DFT results

According to DFT (r2SCAN), non-crystalline lanthanum tantalum niobium oxide (La0.5Ta0.26Nb0.24O2) (remark: a learned potential made the glass) has a zero-frequency dielectric constant of 22.1.

According to DFT (r2SCAN), non-crystalline tantalum lanthanum niobium oxide (Ta0.5La0.25Nb0.25O2.25) (remark: a learned potential made the glass) has a zero-frequency dielectric constant of 20.5.

According to r2SCAN with HSE06's shift, non-crystalline zirconium lead titanium oxide (Zr0.53Pb0.24Ti0.23O1.76) (remark: a learned potential made the glass) has a calculated Tauc gap of 3.92 eV and a refractive index (633 nm) of 2.252.

At the DFT (r2SCAN) level, amorphous Zn55Ge30W15 oxide (remark: a learned potential made the glass) shows a zero-frequency dielectric constant of 10.8.

According to DFT (r2SCAN), non-crystalline hafnia (remark: a learned potential made the glass) has a zero-frequency dielectric constant of 20.1.

According to DFT (r2SCAN), a-Zn23Ga14.2W4.6O58.2 (remark: a learned potential made the glass) has a zero-frequency dielectric constant of 13.4.

At the r2SCAN with HSE06's shift level, non-crystalline Ta-Ba-O (cation ratio Ta:Ba = 86:14) (remark: a learned potential made the glass) shows a calculated Tauc gap of 4.64 eV and a refractive index (633 nm) of 2.084.

At the r2SCAN+rVV10 level, amorphous Si6Sb5Te49Se40 (remark: a learned potential made the glass) shows a mass per unit volume of 5.042 g/cc, a Young's modulus of 16.3 GPa, an average coordination number Z of 2.32, a mean bond length ⟨d⟩ of 2.610 Å and an E_form of -0.0181 eV atom⁻¹.